{"formula": "BaHgO2", "sg": "R-3m", "xc": "r²SCAN+rVV10", "enthalpy of formation [eV atom⁻¹]": -1.80}
{"formula": "U2Cd3Cl12", "sg": "No. 147", "xc": "r²SCAN+rVV10", "average volume per atom [Å³ per atom]": 23.1}